Simulation summary

Hf$_{\mathrm{Ti}}$ (11-fold site) in TiMnGe (Ima2, No. 46) (substituted fraction x = 1/12) was studied in LDA (remark: doubtful: it includes the strain energy of another functional's geometry), where its substitutional energy equals 0.10 eV. Within r2SCAN, S$_{\mathrm{N}}$ in Hf$_6$NO (P-31c, No. 163) (substituted fraction x = 1/4) is found to have an a-axis length of 5.587 angstrom, a unit cell dimension c of 10.45 angstrom, an average bond length at the dopant site (6 nearest neighbors) of 2.429 angstrom and a change in cell volume per atom of 2.400 %. LiBaInCl$_6$ (P312, No. 149) was studied in HSE06, where its a-axis length equals 6.656 angstrom, its unit cell dimension c equals 6.651 angstrom, its ρ equals 3.070 g cm⁻³, its ⟨d$_{NN}$⟩ equals 2.598 angstrom and its smallest interatomic separation equals 2.530 angstrom. Within MS-B86bl, the (100) surface of Ti3Ga (Pmmn) (4.6 Å film) is found to have an electron work function of 4.29 eV. Mg$_{\mathrm{Na}}$ in NaAgF$_4$ (Fmmm, No. 69) (substituted fraction x = 1/4) was studied in r2SCAN, where its net spin magnetisation per cell equals 1 Bohr magnetons and its highest spin magnetic moment among all atomic sites equals 0.198 Bohr magnetons. CoIn (P6/mmm, No. 191) was studied in HSE06, where its magnetic moment equals 0.85 μB per atom. Hf$_2$Mo$_2$C$_3$ (C2/m, No. 12) was studied in HSE12s, where its density of states within about 0.2 eV of the Fermi energy equals 0.344 states/eV per atom. Sc$_4$B$_7$C (Cmmm, No. 65) (near pair) was studied in HISS (remark: doubtful: it includes the strain energy of another functional's geometry), where its energy change ΔE on forming the pair from isolated defects equals 0.785 eV. A thin (001)-oriented layer of Co$_2$Pt (t ≈ 11 Å, outermost Co atoms replaced with Ni) was studied in r2SCAN, where its density of states within about 0.2 eV of the Fermi energy equals 0.953 states/eV per atom, its near-E$_F$ spin polarization equals -76.55 % and its highest spin magnetic moment among all atomic sites equals 2.056 Bohr magnetons. The (100) surface of YCo2AlC (Cmcm) (7.6 Å film) was studied in HSE12s, where its calculated E$_{gap}$ equals 0.00 eV. Mg8S6TeSe (I-42m) was studied in HSE06, where its volume per atom equals 24.2 Å³/atom. Within HSE06, F substituting for O (site 2 of 3) in WPO5 (C2/c) (1 in 20) is found to have a substitutional energy of 1.13 eV.